- Mn2IrCo2PtAl2 in P-4m2: DFT-PBEsol electronic DOS in a window of about ±0.2 eV centered on the Fermi energy 0.350 states/eV per atom, spin polarization near the Fermi level 94.13 %, VRH shear modulus G 90.96 GPa, isotropic Young's modulus in the Voigt–Reuss–Hill (VRH) scheme 239.4 GPa, elastic constant C11 372.8 GPa, elastic constant C12 93.70 GPa
- titanium bismuth antimonide Ti3Bi2Sb in Cmcm: DFT (r2SCAN) electronic DOS in a window of about ±0.4 eV centered on the Fermi energy 0.687 states/eV per atom
- titanium indium oxide Ti6In2O in P-3m1, started as P-3m1: MS0 calculated Eg 0.00 eV
- Sr2Ca4SeTe5 in C2/m, +1% uniaxial strain along [010]: hybrid DFT (HSE06) calculated Eg 2.35 eV
- ordered HgS0.75Se0.25 in P-4m2: Stillinger-Weber (force field) VRH shear modulus G 22.64 GPa, isotropic Young's modulus in the Voigt–Reuss–Hill (VRH) scheme 60.73 GPa, elastic constant C11 96.92 GPa, elastic constant C12 41.99 GPa, elastic constant C13 52.35 GPa, elastic constant C33 86.13 GPa
- C6H12Se2 in P-1: rVV10 conduction-band effective mass 2.53 m₀
- manganese iridium phosphide MnIrP in P-62m: DFT-PBEsol (remark: without LO-TO splitting) highest optical phonon frequency at Γ 428 cm^-1
- C6H16CoN10O8 in P-1, +1.2% biaxial strain in the (001) plane: r2SCAN+D3(BJ) net magnetization 0.07 μB per atom
- Ag2CoGeSe4 in Pmn21: MGGAC (remark: not the ground state) maximum local spin moment 2.417 Bohr magnetons
- Au2CdSiS3Te in Cm: hybrid DFT (HSE06) calculated Eg 1.03 eV
- ScCo2 in Fd-3m: DFT-PBEsol net magnetization 0.45 μB per atom
- VPSe in Immm, +2.25% biaxial strain in the (001) plane: DFT (r2SCAN) net magnetization 0.27 μB per atom
- Pt4GeTe5 in R-3m: DFT (LDA) calculated Eg 0.00 eV
- Sr2OSe in P4/nmm: DFT (r2SCAN) calculated direct band gap 2.896 eV
- C7H9NO2S in P1: DD-RSH-CAM calculated Eg 7.17 eV
- γ-MoC: PET-OMat-S (machine-learned potential) B0 347 GPa
- intermetallic Ag3Cd in Pm-3m, on the lattice of Ag3In: DFT (r2SCAN) electronic DOS in a window of about ±0.2 eV centered on the Fermi energy 0.267 states/eV per atom, VRH shear modulus G 25.25 GPa, isotropic Young's modulus in the Voigt–Reuss–Hill (VRH) scheme 68.88 GPa, elastic constant C11 101.9 GPa, elastic constant C12 75.61 GPa, elastic constant C44 39.00 GPa
- Ta4SnC2As in P-6m2: PET-OMat-S (machine-learned potential) min. optical phonon freq. at Γ (imag. as negative) 63.51 cm^-1
- UPTe in P4/nmm: hybrid DFT (HSE06) (remark: doubtful: it relaxed to a cell whose proportions differ from the given one's by over 8%) calculated Eg 0.00 eV
- gallium aluminum arsenide Ga4Al3As7 in P1: DFT (LDA) volume 22.5 Å^3/atom
- intermetallic TaNiGa2 in P4/mmm: DFT-PBEsol B0 177 GPa
- C4H16Cl4FeN2 in P21/c, at 1 GPa: HISS net magnetization 0.15 μB per atom
- ordered Hg0.25Zn0.75S in P3m1: DFT-PBEsol (remark: doubtful) static relative permittivity 11.3
- aluminum tungsten nitride AlWN3 in Pmc21: PET-MAD-S 1.6 (machine-learned potential) E_form -0.58 eV per atom